Computed values

* pseudomorphic Ag on Ta(100): RPBE (remark: the same calculation in r2SCAN+rVV10 missed its lab check on wetting) differential formation energy per atom of monolayer 1, unstrained bulk metal reference (wetting if negative) -0.55 eV, energy cost per atom of growing monolayer 2 from strain-free bulk metal -0.16 eV, energy cost per atom of growing monolayer 3 from strain-free bulk metal 0.05 eV, first-monolayer wetting energy per unit area relative to the bulk metal (negative = wetting) -0.79 J m⁻², binding energy per atom of the first monolayer relative to free atoms (positive = bound) 2.57 eV, E_buried − E_overlayer per film atom, for the first monolayer under the top substrate layer 2.38 eV
* coherently strained Co on Ir(100): DFT (PBEsol) (remark: the same calculation in r2SCAN+rVV10 missed its lab check on wetting) differential formation energy per atom of monolayer 1, unstrained bulk metal reference (wetting if negative) -0.04 eV, energy cost per atom of growing monolayer 2 from strain-free bulk metal 0.11 eV, energy cost per atom of growing monolayer 3 from strain-free bulk metal 0.08 eV, first-monolayer wetting energy per unit area relative to the bulk metal (negative = wetting) -0.09 J m⁻², binding energy per atom of the first monolayer relative to free atoms (positive = bound) 5.86 eV, E_buried − E_overlayer per film atom, for the first monolayer under the top substrate layer 0.19 eV
* coherently strained Pt on Au(110): r²SCAN+rVV10 (remark: this method missed its lab check on wetting) differential formation energy per atom of monolayer 1, unstrained bulk metal reference (wetting if negative) 0.73 eV, first-monolayer wetting energy per unit area relative to the bulk metal (negative = wetting) 0.98 J m⁻², binding energy per atom of the first monolayer relative to free atoms (positive = bound) 5.38 eV, E_buried − E_overlayer per film atom, for the first monolayer under the top substrate layer -0.41 eV
* pseudomorphic Rh on Pt(110): DFT (PBEsol) (remark: the same calculation in r2SCAN+rVV10 missed its lab check on wetting) differential formation energy per atom of monolayer 1, unstrained bulk metal reference (wetting if negative) 0.25 eV, energy cost per atom of growing monolayer 2 from strain-free bulk metal 0.19 eV, energy cost per atom of growing monolayer 3 from strain-free bulk metal 0.02 eV, first-monolayer wetting energy per unit area relative to the bulk metal (negative = wetting) 0.36 J m⁻², binding energy per atom of the first monolayer relative to free atoms (positive = bound) 6.43 eV, E_buried − E_overlayer per film atom, for the first monolayer under the top substrate layer -0.16 eV
* coherently strained Zn on Ir(111): DFT (PBEsol) (remark: the same calculation in r2SCAN+rVV10 missed its lab check on wetting) differential formation energy per atom of monolayer 1, unstrained bulk metal reference (wetting if negative) -0.82 eV, energy cost per atom of growing monolayer 2 from strain-free bulk metal -0.09 eV, energy cost per atom of growing monolayer 3 from strain-free bulk metal -0.02 eV, first-monolayer wetting energy per unit area relative to the bulk metal (negative = wetting) -2.08 J m⁻², binding energy per atom of the first monolayer relative to free atoms (positive = bound) 2.41 eV, E_buried − E_overlayer per film atom, for the first monolayer under the top substrate layer 0.42 eV
* coherently strained Os on Zr(0001): RPBE (remark: the same calculation in r2SCAN+rVV10 missed its lab check on wetting; the slab's magnetism may be an artefact) differential formation energy per atom of monolayer 1, unstrained bulk metal reference (wetting if negative) 0.69 eV, energy cost per atom of growing monolayer 2 from strain-free bulk metal 1.94 eV, energy cost per atom of growing monolayer 3 from strain-free bulk metal 1.02 eV, first-monolayer wetting energy per unit area relative to the bulk metal (negative = wetting) 1.20 J m⁻², binding energy per atom of the first monolayer relative to free atoms (positive = bound) 6.91 eV, E_buried − E_overlayer per film atom, for the first monolayer under the top substrate layer -0.58 eV
* coherently strained Zn on Cu(100): RPBE (remark: the same calculation in r2SCAN+rVV10 missed its lab check on wetting) differential formation energy per atom of monolayer 1, unstrained bulk metal reference (wetting if negative) -0.28 eV, energy cost per atom of growing monolayer 2 from strain-free bulk metal 0.04 eV, energy cost per atom of growing monolayer 3 from strain-free bulk metal 0.07 eV, first-monolayer wetting energy per unit area relative to the bulk metal (negative = wetting) -0.66 J m⁻², binding energy per atom of the first monolayer relative to free atoms (positive = bound) 1.02 eV, E_buried − E_overlayer per film atom, for the first monolayer under the top substrate layer 0.17 eV
* coherently strained W on Pt(110): r²SCAN+rVV10 (remark: this method missed its lab check on wetting; the slab's magnetism may be an artefact) differential formation energy per atom of monolayer 1, unstrained bulk metal reference (wetting if negative) 0.38 eV, first-monolayer wetting energy per unit area relative to the bulk metal (negative = wetting) 0.56 J m⁻², binding energy per atom of the first monolayer relative to free atoms (positive = bound) 7.97 eV
* coherently strained Nb on V(100): rev-vdW-DF2 (remark: the same calculation in r2SCAN+rVV10 missed its lab check on wetting) differential formation energy per atom of monolayer 1, unstrained bulk metal reference (wetting if negative) -0.09 eV, energy cost per atom of growing monolayer 2 from strain-free bulk metal 0.43 eV, energy cost per atom of growing monolayer 3 from strain-free bulk metal 0.18 eV, first-monolayer wetting energy per unit area relative to the bulk metal (negative = wetting) -0.16 J m⁻²
* pseudomorphic Ta on clean MgO(100): rev-vdW-DF2 (remark: the same calculation in r2SCAN+rVV10 missed its lab check on wetting) differential formation energy per atom of monolayer 1, unstrained bulk metal reference (wetting if negative) 2.39 eV, energy cost per atom of growing monolayer 2 from strain-free bulk metal -0.13 eV, energy cost per atom of growing monolayer 3 from strain-free bulk metal 0.23 eV, first-monolayer wetting energy per unit area relative to the bulk metal (negative = wetting) 4.36 J m⁻², binding energy per atom of the first monolayer relative to free atoms (positive = bound) 5.86 eV
* pseudomorphic Ti on bare WC(0001), ending in W: rev-vdW-DF2 (remark: the same calculation in r2SCAN+rVV10 missed its lab check on wetting) differential formation energy per atom of monolayer 1, unstrained bulk metal reference (wetting if negative) -0.32 eV, energy cost per atom of growing monolayer 2 from strain-free bulk metal -0.02 eV, energy cost per atom of growing monolayer 3 from strain-free bulk metal 0.05 eV, first-monolayer wetting energy per unit area relative to the bulk metal (negative = wetting) -0.71 J m⁻², binding energy per atom of the first monolayer relative to free atoms (positive = bound) 5.71 eV
* pseudomorphic Zn on Fe(100): DFT (PBEsol) (remark: the same calculation in r2SCAN+rVV10 missed its lab check on wetting) differential formation energy per atom of monolayer 1, unstrained bulk metal reference (wetting if negative) -0.89 eV, energy cost per atom of growing monolayer 2 from strain-free bulk metal 0.05 eV, energy cost per atom of growing monolayer 3 from strain-free bulk metal 0.08 eV, first-monolayer wetting energy per unit area relative to the bulk metal (negative = wetting) -1.84 J m⁻², binding energy per atom of the first monolayer relative to free atoms (positive = bound) 2.47 eV
* coherently strained W on Rh(100): RPBE (remark: the same calculation in r2SCAN+rVV10 missed its lab check on wetting) differential formation energy per atom of monolayer 1, unstrained bulk metal reference (wetting if negative) 0.60 eV, energy cost per atom of growing monolayer 2 from strain-free bulk metal 0.05 eV, energy cost per atom of growing monolayer 3 from strain-free bulk metal 0.47 eV, first-monolayer wetting energy per unit area relative to the bulk metal (negative = wetting) 1.30 J m⁻², binding energy per atom of the first monolayer relative to free atoms (positive = bound) 7.05 eV, E_buried − E_overlayer per film atom, for the first monolayer under the top substrate layer -1.27 eV
* pseudomorphic Ni on Ag(100): RPBE (remark: the same calculation in r2SCAN+rVV10 missed its lab check on wetting) differential formation energy per atom of monolayer 1, unstrained bulk metal reference (wetting if negative) 1.22 eV, energy cost per atom of growing monolayer 2 from strain-free bulk metal -0.11 eV, energy cost per atom of growing monolayer 3 from strain-free bulk metal 0.14 eV, first-monolayer wetting energy per unit area relative to the bulk metal (negative = wetting) 2.21 J m⁻², binding energy per atom of the first monolayer relative to free atoms (positive = bound) 2.91 eV, E_buried − E_overlayer per film atom, for the first monolayer under the top substrate layer -0.65 eV
* pseudomorphic Pt on Ir(111): RPBE (remark: the same calculation in r2SCAN+rVV10 missed its lab check on wetting) differential formation energy per atom of monolayer 1, unstrained bulk metal reference (wetting if negative) -0.36 eV, energy cost per atom of growing monolayer 2 from strain-free bulk metal -0.02 eV, energy cost per atom of growing monolayer 3 from strain-free bulk metal 0.07 eV, first-monolayer wetting energy per unit area relative to the bulk metal (negative = wetting) -0.88 J m⁻², binding energy per atom of the first monolayer relative to free atoms (positive = bound) 5.19 eV, E_buried − E_overlayer per film atom, for the first monolayer under the top substrate layer 0.60 eV
* pseudomorphic iridium on a bare WC (0001) surface terminated by tungsten: RPBE (remark: the same calculation in r2SCAN+rVV10 missed its lab check on wetting) differential formation energy per atom of monolayer 1, unstrained bulk metal reference (wetting if negative) -0.91 eV, energy cost per atom of growing monolayer 2 from strain-free bulk metal 0.54 eV, energy cost per atom of growing monolayer 3 from strain-free bulk metal 0.13 eV, first-monolayer wetting energy per unit area relative to the bulk metal (negative = wetting) -1.99 J m⁻², binding energy per atom of the first monolayer relative to free atoms (positive = bound) 7.44 eV
* pseudomorphic Pt on Al(111): RPBE (remark: the same calculation in r2SCAN+rVV10 missed its lab check on wetting) differential formation energy per atom of monolayer 1, unstrained bulk metal reference (wetting if negative) -0.94 eV, energy cost per atom of growing monolayer 2 from strain-free bulk metal 0.19 eV, energy cost per atom of growing monolayer 3 from strain-free bulk metal 0.15 eV, first-monolayer wetting energy per unit area relative to the bulk metal (negative = wetting) -2.10 J m⁻², binding energy per atom of the first monolayer relative to free atoms (positive = bound) 5.77 eV, E_buried − E_overlayer per film atom, for the first monolayer under the top substrate layer -0.43 eV
* pseudomorphic Ir on TiN(111), with a full layer of O in the places of the next N: RPBE (remark: the same calculation in r2SCAN+rVV10 missed its lab check on wetting; an idealized termination) differential formation energy per atom of monolayer 1, unstrained bulk metal reference (wetting if negative) 2.65 eV, energy cost per atom of growing monolayer 2 from strain-free bulk metal -0.06 eV, energy cost per atom of growing monolayer 3 from strain-free bulk metal 0.19 eV, first-monolayer wetting energy per unit area relative to the bulk metal (negative = wetting) 5.50 J m⁻², binding energy per atom of the first monolayer relative to free atoms (positive = bound) 3.87 eV
* coherently strained Ni on Ir(110): DFT (PBEsol) (remark: the same calculation in r2SCAN+rVV10 missed its lab check on wetting) differential formation energy per atom of monolayer 1, unstrained bulk metal reference (wetting if negative) -0.41 eV, energy cost per atom of growing monolayer 2 from strain-free bulk metal 0.22 eV, first-monolayer wetting energy per unit area relative to the bulk metal (negative = wetting) -0.64 J m⁻², binding energy per atom of the first monolayer relative to free atoms (positive = bound) 5.87 eV, E_buried − E_overlayer per film atom, for the first monolayer under the top substrate layer 0.69 eV
* pseudomorphic Au on Os(0001): rev-vdW-DF2 (remark: the same calculation in r2SCAN+rVV10 missed its lab check on wetting) differential formation energy per atom of monolayer 1, unstrained bulk metal reference (wetting if negative) -0.43 eV, energy cost per atom of growing monolayer 2 from strain-free bulk metal -0.01 eV, energy cost per atom of growing monolayer 3 from strain-free bulk metal 0.06 eV, first-monolayer wetting energy per unit area relative to the bulk metal (negative = wetting) -1.07 J m⁻², binding energy per atom of the first monolayer relative to free atoms (positive = bound) 3.80 eV, E_buried − E_overlayer per film atom, for the first monolayer under the top substrate layer 1.75 eV
* coherently strained V on Ir(110): RPBE (remark: the same calculation in r2SCAN+rVV10 missed its lab check on wetting) differential formation energy per atom of monolayer 1, unstrained bulk metal reference (wetting if negative) -1.05 eV, energy cost per atom of growing monolayer 2 from strain-free bulk metal 0.36 eV, energy cost per atom of growing monolayer 3 from strain-free bulk metal -0.19 eV, first-monolayer wetting energy per unit area relative to the bulk metal (negative = wetting) -1.57 J m⁻², binding energy per atom of the first monolayer relative to free atoms (positive = bound) 5.88 eV, E_buried − E_overlayer per film atom, for the first monolayer under the top substrate layer -0.24 eV
* pseudomorphic Ag on W(110): r²SCAN+rVV10 (remark: this method missed its lab check on wetting) differential formation energy per atom of monolayer 1, unstrained bulk metal reference (wetting if negative) -0.32 eV, energy cost per atom of growing monolayer 2 from strain-free bulk metal -0.05 eV, energy cost per atom of growing monolayer 3 from strain-free bulk metal 0.03 eV, first-monolayer wetting energy per unit area relative to the bulk metal (negative = wetting) -0.74 J m⁻², binding energy per atom of the first monolayer relative to free atoms (positive = bound) 3.50 eV, E_buried − E_overlayer per film atom, for the first monolayer under the top substrate layer 1.94 eV
* epitaxial Rh film lattice-matched in plane to bare cubic TaN(100): rev-vdW-DF2 (remark: the same calculation in r2SCAN+rVV10 missed its lab check on wetting; depends on the slab's thickness, as the crystal is unstable; includes a change of the substrate itself; a soft, vacancy-free slab, unlike the real crystal; the slab's layers can slide, which moves energies by 0.2 eV) differential formation energy per atom of monolayer 1, unstrained bulk metal reference (wetting if negative) 0.33 eV, first-monolayer wetting energy per unit area relative to the bulk metal (negative = wetting) 0.55 J m⁻², binding energy per atom of the first monolayer relative to free atoms (positive = bound) 5.78 eV
* pseudomorphic Pd on clean TaC(100): r²SCAN+rVV10 (remark: this method missed its lab check on wetting; this method wrongly makes the bulk metal magnetic) differential formation energy per atom of monolayer 1, unstrained bulk metal reference (wetting if negative) 0.28 eV, energy cost per atom of growing monolayer 2 from strain-free bulk metal 0.09 eV, energy cost per atom of growing monolayer 3 from strain-free bulk metal 0.07 eV, first-monolayer wetting energy per unit area relative to the bulk metal (negative = wetting) 0.45 J m⁻²
* epitaxial Ni lattice-matched in-plane to TiN(111), with a full layer of O at the positions of the next N atoms: RPBE (remark: the same calculation in r2SCAN+rVV10 missed its lab check on wetting; an idealized termination) differential formation energy per atom of monolayer 1, unstrained bulk metal reference (wetting if negative) 1.65 eV, energy cost per atom of growing monolayer 2 from strain-free bulk metal 0.22 eV, energy cost per atom of growing monolayer 3 from strain-free bulk metal 0.46 eV, first-monolayer wetting energy per unit area relative to the bulk metal (negative = wetting) 3.41 J m⁻², binding energy per atom of the first monolayer relative to free atoms (positive = bound) 2.49 eV
* coherently strained Ni on Pd(100): RPBE (remark: the same calculation in r2SCAN+rVV10 missed its lab check on wetting; the program warned about an electronic state; the slab's magnetism may be an artefact) differential formation energy per atom of monolayer 1, unstrained bulk metal reference (wetting if negative) 0.35 eV, first-monolayer wetting energy per unit area relative to the bulk metal (negative = wetting) 0.71 J m⁻², binding energy per atom of the first monolayer relative to free atoms (positive = bound) 3.78 eV
* coherently strained Zr on V(100): rev-vdW-DF2 (remark: the same calculation in r2SCAN+rVV10 missed its lab check on wetting) differential formation energy per atom of monolayer 1, unstrained bulk metal reference (wetting if negative) -0.42 eV, energy cost per atom of growing monolayer 2 from strain-free bulk metal 0.29 eV, energy cost per atom of growing monolayer 3 from strain-free bulk metal -0.12 eV, first-monolayer wetting energy per unit area relative to the bulk metal (negative = wetting) -0.75 J m⁻², binding energy per atom of the first monolayer relative to free atoms (positive = bound) 6.77 eV, E_buried − E_overlayer per film atom, for the first monolayer under the top substrate layer 1.27 eV
* pseudomorphic Rh on clean TiN(100): RPBE (remark: the same calculation in r2SCAN+rVV10 missed its lab check on wetting) differential formation energy per atom of monolayer 1, unstrained bulk metal reference (wetting if negative) 0.98 eV, energy cost per atom of growing monolayer 2 from strain-free bulk metal 0.24 eV, energy cost per atom of growing monolayer 3 from strain-free bulk metal 0.15 eV, first-monolayer wetting energy per unit area relative to the bulk metal (negative = wetting) 1.75 J m⁻², binding energy per atom of the first monolayer relative to free atoms (positive = bound) 4.01 eV
* coherently strained V on Au(100): RPBE (remark: the same calculation in r2SCAN+rVV10 missed its lab check on wetting) differential formation energy per atom of monolayer 1, unstrained bulk metal reference (wetting if negative) 1.07 eV, first-monolayer wetting energy per unit area relative to the bulk metal (negative = wetting) 1.94 J m⁻², binding energy per atom of the first monolayer relative to free atoms (positive = bound) 3.76 eV, E_buried − E_overlayer per film atom, for the first monolayer under the top substrate layer -1.15 eV
* pseudomorphic Co on Pt(111): r²SCAN+rVV10 (remark: this method missed its lab check on wetting; the slab's magnetism may be an artefact; the reference is hcp Co, though this method puts fcc lower) differential formation energy per atom of monolayer 1, unstrained bulk metal reference (wetting if negative) 0.25 eV, energy cost per atom of growing monolayer 2 from strain-free bulk metal 0.07 eV, energy cost per atom of growing monolayer 3 from strain-free bulk metal 0.23 eV, first-monolayer wetting energy per unit area relative to the bulk metal (negative = wetting) 0.60 J m⁻²
* coherently strained Ru on Rh(111): RPBE (remark: the same calculation in r2SCAN+rVV10 missed its lab check on wetting) differential formation energy per atom of monolayer 1, unstrained bulk metal reference (wetting if negative) 0.34 eV, energy cost per atom of growing monolayer 2 from strain-free bulk metal -0.11 eV, energy cost per atom of growing monolayer 3 from strain-free bulk metal -0.04 eV, first-monolayer wetting energy per unit area relative to the bulk metal (negative = wetting) 0.84 J m⁻², binding energy per atom of the first monolayer relative to free atoms (positive = bound) 5.64 eV, E_buried − E_overlayer per film atom, for the first monolayer under the top substrate layer -0.35 eV
* pseudomorphic Fe on bare ZrN(100): RPBE (remark: the same calculation in r2SCAN+rVV10 missed its lab check on wetting) differential formation energy per atom of monolayer 1, unstrained bulk metal reference (wetting if negative) 1.36 eV, energy cost per atom of growing monolayer 2 from strain-free bulk metal -0.51 eV, energy cost per atom of growing monolayer 3 from strain-free bulk metal 0.24 eV, first-monolayer wetting energy per unit area relative to the bulk metal (negative = wetting) 2.08 J m⁻², binding energy per atom of the first monolayer relative to free atoms (positive = bound) 2.91 eV